DFT results

- hexagonal GaN, defect pair of Fe at the Ga position and Be at the Ga position, charge 0, spin 3, about C1 symmetry, nucleus: Ga with 4 N at 1.93 to 1.95 Å, 5.52 Å from the atom with the most spin: r2SCAN on HSE06 geometries (remark: a state with opposed spins is lower; not HSE06's ground state) ⁶⁹Ga quadrupole coupling constant 13.6 MHz, integrated spin magnetization in the atom's Voronoi volume -0.007 electrons
- beta-Ga2O3 (C2/m, No. 12), defect pair of Zn at the Ga position and Ge at the Ga position, charge +1, spin 1/2, on the Ga site with 4 O at a mean 1.84 Å and the Ga site with 4 O at a mean 1.84 Å, about C1 symmetry, nucleus: Ga with 4 O at 1.82 to 1.87 Å, 3.23 Å from the atom with the most spin: r2SCAN on HSE06 geometries (remark: the sign means little, as η is near 1) ⁶⁹Ga quadrupole coupling constant 18.7 MHz